DFT results

## Al4AsSb3 [I-42m], -1.2% biaxial strain in the (001) plane
PBE+D3(BJ) results
harmonic average of the effective mass of holes over crystal directions: 0.192 m_0

## Hg2Zn2S3Se [#156]
PET-OMAD-S (machine-learned potential) results
formation enthalpy: -0.4 eV atom⁻¹

## aluminum orthoniobate [#115], at 6 GPa
MACE-MPA-0 (machine-learned potential) results
cell volume per atom: 10 A^3/atom

## GeY2S4 [#119]
PBE results
harmonic average of the effective mass of holes over crystal directions: 0.530 m_0

## Y2CoGe2O8 [P1]
PBE+U results
formation enthalpy: -2.8 eV atom⁻¹

## K2Mg2PSb [P3m1]
PET-MAD-S 1.6 (machine-learned potential) results
frequency of the lowest Γ-point optical mode (negative values denote imaginary frequencies): 34.85 1/cm

## AuPdIn [#216]
r²SCAN results
remark: doubtful: it includes the strain energy of another functional's geometry
formation enthalpy: -0.2 eV atom⁻¹

## dihafnium nitride [#136], at 16 GPa
LDA results
D(E) averaged from about 0.2 eV below to about 0.2 eV above EF: 0.420 states/eV per atom